- urea phase IV (CH4N2O): PET-MAD-S 1.6+D3(BJ) (machine-learned potential) volume 8.2 Å³/atom
- Ir2Ga5 (space group C2/c, No. 15), -1% uniaxial strain along [010]: GGA-PBEsol volume 15.9 Å³/atom
- Sc4RhLi2Ga (space group R-3m): MACE-MPA-0 (machine-learned potential) volume 18.5 Å³/atom
- MgZnBiSbN4 (space group Pc, No. 7): PET-OMat-S (machine-learned potential) volume 15.2 Å³/atom
- ordered Sr2Zn0.5Cd0.5Si2OS6 (space group P-4, No. 81), +1% uniaxial strain along [100]: r2SCAN+D3(BJ)-ATM volume 22.7 Å³/atom
- Sc4ZnCuGa2 (space group P4/mmm, No. 123): r2SCAN meta-GGA volume 18.3 Å³/atom
- BaSr3Pd (space group I4mm, No. 107): AM05 volume 45.8 Å³/atom
- Li2CdPbO4 (space group Cmmm, No. 65): r2SCAN meta-GGA volume 11.5 Å³/atom
- Ta6Pt7 (space group R-3m, No. 166): r2SCAN meta-GGA volume 16.5 Å³/atom
- NbPd6Cu (space group Cmmm, No. 65), P4/mmm order: PET-OMat-S (machine-learned potential) volume 15.1 Å³/atom
- Ba2AgAuIn (space group Imm2, No. 44), +1.2% uniaxial strain along [010]: GGA-PBEsol volume 29.8 Å³/atom
- HfPd2Te3Se3 (space group P3m1): GGA-PBEsol volume 23.5 Å³/atom
- Ca3MgO (space group Pm-3m, No. 221): MACE-MPA-0 (machine-learned potential) volume 25.0 Å³/atom
- PbGa2Se2Te2 (space group Cccm, No. 66): SCAN+rVV10 volume 29.1 Å³/atom
- YCoNi3Sn6 (space group Cm), -3% biaxial strain in the (001) plane: GGA-PBEsol volume 18.6 Å³/atom
- MgErCu2 (space group Fm-3m): PET-OMat-S (machine-learned potential) (remark: not the ground state) volume 17.8 Å³/atom